First-principles data

With PBEsol on HSE06 geometries, we obtain for palladium at the gallium position in GaN (charge -1, spin 1, about Cs symmetry, nucleus: Ga with 4 N at 1.90 to 1.96 Å, 3.24 Å from the atom with the most spin, mean of 2 alike) an e²qQ/h for ⁶⁹Ga of -12.2 MHz and a Voronoi spin population of the atom of 0.004 electrons.